r2SCAN+D3(BJ) run on Cu2SO4 (copper(I) sulfate) (Fddd), freestanding sheet, 2-layer slab finished: CBM depth below vacuum = 3.28 eV
GGA-PBE run on InP (indium phosphide), (110)-cut slab, ~8 Å thick, outermost P replaced by As finished: CBM depth below vacuum = 3.63 eV
DFT-LDA run on ordered AlP0.5As0.5 (P3m1), (11-20) face, 3.9 Å slab finished: CBM depth below vacuum = 3.99 eV
PBE+D3(BJ) run on AsSbI6 (R3), freestanding sheet, layer count 1 finished: CBM depth below vacuum = 3.94 eV
PBEsol0 run on BiSc3Se2S4, freestanding sheet (remark: doubtful) finished: CBM depth below vacuum = 4.53 eV
HSE03 run on ordered Si0.5Ge0.5 (Imm2), (0 1 0) face, 17.8 Å thick hydrogen-passivated film finished: CBM depth below vacuum = 3.44 eV
HSE06@PBE run on chalcopyrite AgAlSe2 (I-42d), (110) surface, 6.3 Å film finished: CBM depth below vacuum = 4.37 eV
PBEsol+U run on TiSnO4 (Pmn21), (1 0 0) face, 9.2 Å slab finished: CBM depth below vacuum = 4.83 eV